rhombohedral AgHoO2 (space group R-3m) / PBEsol+SOC (remark: not the ground state) / largest local spin magnetic moment μ_spin: 3.688 Bohr magnetons / maximum absolute local orbital moment: 3.165 Bohr magnetons
rhombohedral CdLa2MnO6 (space group R-3) / optPBE-vdW / largest local spin magnetic moment μ_spin: 2.719 Bohr magnetons
KRuO3 (space group P21/c), +1% biaxial strain in the (001) plane, other dimensions held / optPBE-vdW / largest local spin magnetic moment μ_spin: 0.611 Bohr magnetons
trigonal Cr4Zn2CP (space group P-3m1) / DFT (PBEsol) (remark: doubtful) / largest local spin magnetic moment μ_spin: 0.118 Bohr magnetons